Simulation summary

PBEsol gives a neutral Si vacancy (next to 3 Nb, 5 Si and 2 W) in NbW2Si6 (space group C222) (36-atom cell) an average displacement of first-nearest-neighbor atoms away from the defect site of -0.042 Å and a maximum change in position of a host atom of 0.150 Å. r2SCAN predicts that a neutral indium monovacancy (V_In) in CuAu-type In0.5Ga0.5As (32 atoms per supercell) has an average displacement of first-nearest-neighbor atoms away from the defect site of -0.282 Å and a maximum change in position of a host atom of 0.329 Å. PBE+D3(BJ) predicts that a neutral molybdenum monovacancy (V_Mo) (site 1 of 2) in Mo3NbS8 (space group P-6m2, no. 187) (36 atoms per supercell) has an average displacement of first-nearest-neighbor atoms away from the defect site of 0.059 Å and a maximum change in position of a host atom of 0.109 Å. PBEsol gives neutral nitrogen on the lithium site (N_Li) in LiNO3 (space group R-3c, no. 167) (40 atoms per supercell) an average displacement of first-nearest-neighbor atoms away from the defect site of 0.121 Å and a maximum change in position of a host atom of 0.172 Å. PBE gives a neutral zinc monovacancy (V_Zn) (site 5 of 6) in Zn6SSe3Te2 (space group P3m1, no. 156) (36 atoms per supercell) an average displacement of first-nearest-neighbor atoms away from the defect site of 0.098 Å and a maximum change in position of a host atom of 0.190 Å. PBE gives neutral rhodium on the platinum site (Rh_Pt) in Al3PtCoRh (space group P4mm, no. 99) (24 atoms per supercell) an average displacement of first-nearest-neighbor atoms away from the defect site of -0.012 Å and a maximum change in position of a host atom of 0.029 Å. PBEsol predicts that a neutral Ge vacancy in α-quartz GeO2 (space group P3221) (27-atom cell) has an average displacement of first-nearest-neighbor atoms away from the defect site of -0.225 Å and a maximum change in position of a host atom of 0.647 Å. PBE gives a neutral tungsten monovacancy (V_W) in WO3 (space group P-42_1m, no. 113) (32 atoms per supercell) an average displacement of first-nearest-neighbor atoms away from the defect site of -0.284 Å and a maximum change in position of a host atom of 1.641 Å. LDA predicts that neutral aluminum on the antimony site (Al_Sb) in zinc-blende AlSb (32 atoms per supercell) has an average displacement of first-nearest-neighbor atoms away from the defect site of -0.099 Å and a maximum change in position of a host atom of 0.099 Å. PBEsol gives a neutral C vacancy (site 2 of 3) in Si5C3 (space group Pm) (32-atom cell) an average displacement of first-nearest-neighbor atoms away from the defect site of -0.161 Å and a maximum change in position of a host atom of 1.031 Å. PBEsol predicts that a neutral platinum monovacancy (V_Pt) in AlInPt (space group F-43m, no. 216) (24 atoms per supercell) has an average displacement of first-nearest-neighbor atoms away from the defect site of -0.056 Å and a maximum change in position of a host atom of 0.311 Å. PBEsol gives neutral tungsten on the tantalum site (W_Ta) in D03 W3Ta (32 atoms per supercell) an average displacement of first-nearest-neighbor atoms away from the defect site of -0.016 Å and a maximum change in position of a host atom of 0.016 Å. PBEsol gives a neutral zirconium monovacancy (V_Zr) in ordered Hf0.5Zr0.5N (space group P4/nmm, no. 129) (32 atoms per supercell) an average displacement of first-nearest-neighbor atoms away from the defect site of 0.055 Å and a maximum change in position of a host atom of 0.079 Å. rev-vdW-DF2 gives a neutral niobium monovacancy (V_Nb) in MoNbSe2Te2 (space group P-6m2, no. 187) (24 atoms per supercell) an average displacement of first-nearest-neighbor atoms away from the defect site of 0.062 Å and a maximum change in position of a host atom of 0.095 Å. rev-vdW-DF2 predicts that a neutral Se vacancy in WSeTe (space group P-3m1) (24-atom cell) has an average displacement of first-nearest-neighbor atoms away from the defect site of -0.114 Å and a maximum change in position of a host atom of 0.136 Å. PBE gives a neutral carbon monovacancy (V_C) (next to 1 Hf, 2 Mo and 3 Ti) in MoHfTi2C4 (space group P2/m, no. 10) (32 atoms per supercell) an average displacement of first-nearest-neighbor atoms away from the defect site of 0.117 Å and a maximum change in position of a host atom of 0.145 Å.